Q: What does GGA-PBE give for Pb7S6Se (C2/m)?
A: The formation energy per atom is -0.56 eV/atom.